{"compound": "wurtzite ZnO", "space_group": "P6₃mc", "system": "nearest-neighbor V(Zn)–In(Zn) pair, charge +1, spin 1, about Cs symmetry, nucleus: Zn with 4 O at 1.94 to 2.00 Å, 2.0 Å from the atom with the most spin, mean of 2 alike, the lower in isotropic coupling's size of 2 such", "method": "r²SCAN on HSE06 geometries", "quadrupole coupling constant of ⁶⁷Zn [MHz]": 13.4, "spin-up minus spin-down electron count in the atom's Voronoi cell [electrons]": 0.012}
{"compound": "InGaZnO₄", "space_group": "P2/m", "system": "Zn(Ga), Ga and Zn ordered in rows, charge 0, spin 1/2, about Cs symmetry, nucleus: Zn with 4 O at 1.94 to 1.98 Å, part of the defect, 2.52 Å from the atom with the most spin", "method": "PBEsol on HSE06 geometries", "quadrupole coupling constant of ⁶⁷Zn [MHz]": 8.20, "spin-up minus spin-down electron count in the atom's Voronoi cell [electrons]": 0.033}
{"compound": "diamond cubic Si", "space_group": "Fd-3m", "system": "Zn on Si's site next to Zn on Si's site, charge 0, spin 1, about D3d symmetry, nucleus: Zn with 3 Si at 2.38 Å and 1 Zn at 2.80 Å, part of the defect, 2.38 Å from the atom with the most spin, mean of 2 alike", "method": "DD-PBE0 on HSE06 geometries", "remark": "the ground state is unsure; probably depends on the cell's size", "quadrupole coupling constant of ⁶⁷Zn [MHz]": 52.0, "spin-up minus spin-down electron count in the atom's Voronoi cell [electrons]": 0.103}